{"formula": "AlBNAs", "sg": "Cm", "case": "neutral Al-on-As antisite, under -1.5% of biaxial strain in the (10-10) plane (on the ordered crystal's own axes), 36-atom cell", "xc": "PBEsol", "average outward displacement of the defect's nearest neighbors [angstrom]": 0.080, "maximum host-atom displacement Δr_max [angstrom]": 0.116}
{"formula": "IrCu5Al6", "sg": "Pmmm", "case": "V_Cu^× (next to 8 Al and 6 Cu), calculated in a cell of 24 atoms", "xc": "r2SCAN", "average outward displacement of the defect's nearest neighbors [angstrom]": -0.035, "maximum host-atom displacement Δr_max [angstrom]": 0.126}
{"formula": "YSc3B8", "sg": "P6/mmm", "case": "V_B^× (site 2 of 2), calculated in a cell of 24 atoms", "xc": "r2SCAN", "average outward displacement of the defect's nearest neighbors [angstrom]": 0.245, "maximum host-atom displacement Δr_max [angstrom]": 0.294}
{"formula": "ordered Hf0.5Zr0.5O2", "sg": "Pmmn", "case": "Zr_Hf^×, calculated in a cell of 48 atoms", "xc": "PBE", "average outward displacement of the defect's nearest neighbors [angstrom]": 0.014, "maximum host-atom displacement Δr_max [angstrom]": 0.016}
{"formula": "Sr2RuNbO6", "sg": "I4/m", "case": "V_O^× (6-fold site), calculated in a cell of 30 atoms", "xc": "PBEsol", "average outward displacement of the defect's nearest neighbors [angstrom]": -0.084, "maximum host-atom displacement Δr_max [angstrom]": 0.199}
{"formula": "BaGaGeH", "sg": "Cm", "case": "neutral Ba vacancy, under +4.5% of biaxial strain in the (11-20) plane, 32-atom cell", "xc": "PBE", "average outward displacement of the defect's nearest neighbors [angstrom]": -0.067, "maximum host-atom displacement Δr_max [angstrom]": 0.143}
{"formula": "Li5Bi", "sg": "R32", "case": "V_Bi^×, calculated in a cell of 24 atoms", "xc": "PBE", "average outward displacement of the defect's nearest neighbors [angstrom]": -0.015, "maximum host-atom displacement Δr_max [angstrom]": 0.062}
{"formula": "Hg3Zn2SeTe4", "sg": "Cm", "case": "V_Zn^× (next to 4 Te), calculated in a cell of 30 atoms", "xc": "PBEsol", "average outward displacement of the defect's nearest neighbors [angstrom]": -0.168, "maximum host-atom displacement Δr_max [angstrom]": 0.368}
{"formula": "Ni3S4", "sg": "I4_1/amd", "case": "V_Ni^× (4-fold site), calculated in a cell of 28 atoms", "xc": "r2SCAN", "average outward displacement of the defect's nearest neighbors [angstrom]": 0.060, "maximum host-atom displacement Δr_max [angstrom]": 0.062}
{"formula": "Sc2O2S", "sg": "P63/mmc", "case": "neutral Sc vacancy, 30-atom cell", "xc": "r2SCAN", "average outward displacement of the defect's nearest neighbors [angstrom]": 0.207, "maximum host-atom displacement Δr_max [angstrom]": 0.229}
{"formula": "AlAs", "case": "Al_As^×, calculated in a cell of 32 atoms", "xc": "PBE", "average outward displacement of the defect's nearest neighbors [angstrom]": 0.094, "maximum host-atom displacement Δr_max [angstrom]": 0.094}
{"formula": "ScIn2AlN4", "sg": "Cmmm", "case": "V_N^× (next to 1 Al, 4 In and 1 Sc), calculated in a cell of 32 atoms", "xc": "PBEsol", "average outward displacement of the defect's nearest neighbors [angstrom]": -0.007, "maximum host-atom displacement Δr_max [angstrom]": 0.211}